Q: What does r2SCAN meta-GGA give for orthorhombic Ba3MgAl8 in Pmm2?
A: The net magnetic moment is 0.00 μB per atom.

Q: What does r2SCAN, against HSE06's band edges give for hydrogen at an interstitial site in hexagonal NaBaSb in P-62m?
A: The defect's donor level, below the conduction-band bottom is 0.81 eV, the interstitial hydrogen's acceptor level above the valence-band top is 0.56 eV and the defect's deepest level, from the nearer band edge is 0.56 eV.

Task: estimate the r2SCAN+rVV10 result for rhombohedral Cs5C8 in R-3m.
Answer: net magnetic moment 0.05 μB per atom

Task: estimate the r2SCAN+rVV10 result for Hg2CrO4 in P2/c.
Answer: volume 17.5 Å³ per atom

Task: estimate the r2SCAN meta-GGA result for HfO2: polar orthorhombic HfO2 with 1 La, 1 O, 1 Y and 2 H added, and 2 Hf removed, in charge state −2, structure 19bc73.
Answer: energy from the start -2.02 eV

Measurements on CaMgSiO4 (Pnma) find a density of 3.047 g/cm³ (298 K).
Q: What does r2SCAN meta-GGA give for monticellite (CaMgSiO4) in Pnma?
A: The density is 3.06 g/cm³, the energy above competing phases is -14 meV/atom and the cohesive energy is 6.05 eV/atom.

Q: What does r2SCAN+rVV10 give for orthorhombic CsBe2AlS4 in Ima2?
A: The net magnetic moment is 0.00 μB per atom.

Task: estimate the GGA-PBE result for polycrystalline Al containing 0.3% Ca (grain size 46 nm, Σ5(310) boundaries).
Answer: segregation energy -1.51 eV

Task: estimate the r2SCAN meta-GGA result for orthorhombic SmNiGa2 in Cmmm (remark: 4f moments left out).
Answer: net magnetic moment 0.00 μB per atom

Task: estimate the r2SCAN+rVV10 result for orthorhombic LaPt(010) in Cmcm.
Answer: surface energy 1.02 J/m²

Q: What does r2SCAN meta-GGA give for the (111) surface of ScZrOs2 in Fm-3m?
A: The surface energy is 2.75 J/m².

Q: What does r2SCAN meta-GGA give for BaCdO2 in Pnma?
A: The formation energy is -2.05 eV per atom.

Task: estimate the GGA-PBEsol result for α-PbO2-type magnesium dihydride.
Answer: computed least direct gap 3.52 eV

Q: What does r2SCAN meta-GGA give for Ag2CoO2 in P-3m1?
A: The net magnetic moment is 0.03 μB per atom.

Task: estimate the r2SCAN+rVV10 result for scrutinyite (lead(IV) oxide).
Answer: net magnetic moment 0.00 μB per atom

When Ga (Cmce) is measured, the work function is 4.2 eV (metallic).
Q: What does r2SCAN meta-GGA give for γ-elemental gallium(201)?
A: The work function is 4.20 eV.